clean RuAl(110) surface, surface Ru atom (bonded to 6 Al and 4 Ru, and to O of the adsorbate; 0.1 Å above the adsorbate-free surface's top heavy atom) beside reacted MoO2Cl2 (split into Cl2MoO (on Al and Ru) and O (on Al and Ru)), 1.00 nm⁻² coverage; PBEsol ΔSCF on r²SCAN+rVV10 geometries (remark: its lab check passed, but had no case like this; other products may be lower); ΔBE(Ru 3d5/2) vs. the substrate peak 0.05 eV